When the Ti-P pair (Ti on Mo's site and P on Mo's site) in Mo [Im-3m] (108-site supercell, 4.46 Å apart, on lattice sites 4.46 Å apart, sharing 2 host neighbours) is calculated with DFT (r2SCAN), the V_rel(pair) − ΣV_rel(isolated defects) is 0.0 Å^3, the maximum host-atom displacement is 0.02 Å, the q_Bader(Ti) is 1.22 e, the shortest Ti-Mo interatomic distance is 2.74 Å, the displacement of Ti from the ideal lattice site is 0.00 Å and the q_Bader(P) is -1.02 e.